Simulation summary

[SCAN] Bi2S3 (bismuth(III) sulfide), freestanding sheet, +1% biaxial strain in its plane: hole conductivity effective mass (directional harmonic mean) = 1.492 m₀
[PBEsol] SnSi7C8 (Cm), -0.5% biaxial strain in the (001) plane: hole conductivity effective mass (directional harmonic mean) = 0.627 m₀, strain energy = 0.928 meV per atom, mean in-plane stress (negative in compression) = -2.634 GPa
[r²SCAN] Cs2BiSbTe4 (C2/m) (remark: doubtful): hole conductivity effective mass (directional harmonic mean) = 0.790 m₀
[PBEsol] ZrTi3O8 (C222), +3% uniaxial strain along [001] (remark: doubtful): hole conductivity effective mass (directional harmonic mean) = 2.322 m₀
[PBE] ScTaO4 (P21), +4.5% biaxial strain in the (100) plane: hole conductivity effective mass (directional harmonic mean) = 1.048 m₀
[rev-vdW-DF2] AlB2N3 (Cmcm) (remark: doubtful): hole conductivity effective mass (directional harmonic mean) = 1.012 m₀
[PBEsol] K3LiZn2S4 (Imm2), at 5 GPa (remark: doubtful): hole conductivity effective mass (directional harmonic mean) = 0.964 m₀
[vdW-DF-cx] Cd2TeSe (Cm), +1.5% uniaxial strain along [010]: hole conductivity effective mass (directional harmonic mean) = 0.179 m₀, strain energy = 0.573 meV per atom, uniaxial stress (tension positive) = 0.406 GPa
[PBE] Pb2ZrSnO6 (I4mm): hole conductivity effective mass (directional harmonic mean) = 0.623 m₀
[LDA] SiO2 (P6222), +1.5% uniaxial strain along [1-100], other dimensions held (remark: doubtful): hole conductivity effective mass (directional harmonic mean) = 2.457 m₀
[AM05] Hf2SiN4 (Cc): hole conductivity effective mass (directional harmonic mean) = 2.059 m₀
[PBE+D4] Ga2BP3 (Imm2): hole conductivity effective mass (directional harmonic mean) = 0.237 m₀
[r2SCAN+D3(BJ)] ScHO2 (Cmc2_1) (remark: doubtful): hole conductivity effective mass (directional harmonic mean) = 1.089 m₀
[PBE+D3(BJ)] AlGaAsP (Pmm2), +1.2% biaxial strain in the (010) plane: hole conductivity effective mass (directional harmonic mean) = 0.220 m₀
[PBEsol+D3] alpha-cristobalite-like carbon dioxide (P4_12_12): hole conductivity effective mass (directional harmonic mean) = 1.396 m₀
[PBEsol] Y2Mn2O7 (Fd-3m), +1.5% biaxial strain in the (001) plane (remark: doubtful): hole conductivity effective mass (directional harmonic mean) = 1.925 m₀
[r²SCAN] cristobalite-like boron phosphate, -1% uniaxial strain along [110] (remark: doubtful): hole conductivity effective mass (directional harmonic mean) = 3.657 m₀
[LDA] Ruddlesden–Popper KLaTiO4, -0.8% biaxial strain in the (001) plane: hole conductivity effective mass (directional harmonic mean) = 3.779 m₀
[GLLB-SC] bütschliite K2CaC2O6, +4.5% uniaxial strain along [1-100] (remark: doubtful): hole conductivity effective mass (directional harmonic mean) = 2.905 m₀
[r2SCAN+rVV10] Ga3AlP3As (Cm), -1.5% uniaxial strain along [010]: hole conductivity effective mass (directional harmonic mean) = 0.226 m₀
[PBEsol] Sc2AsPO8 (I-4m2), +0.75% biaxial strain in the (001) plane: hole conductivity effective mass (directional harmonic mean) = 2.866 m₀, strain energy = 0.816 meV per atom, mean in-plane stress (negative in compression) = 1.762 GPa
[LDA] Li4PCl (R-3m), +1% biaxial strain in the (0001) plane: hole conductivity effective mass (directional harmonic mean) = 0.452 m₀, strain energy = 0.908 meV per atom, mean in-plane stress (negative in compression) = 0.833 GPa
[PBE] InAlN2 (Cm), +1.2% uniaxial strain along [010]: hole conductivity effective mass (directional harmonic mean) = 0.420 m₀, strain energy = 1.189 meV per atom, uniaxial stress (tension positive) = 2.491 GPa
[LDA] Cs2LiLuCl6 (R-3m), +2.4% uniaxial strain along [11-20], other dimensions held: hole conductivity effective mass (directional harmonic mean) = 1.621 m₀, strain energy = 1.717 meV per atom, uniaxial stress (tension positive) = 0.957 GPa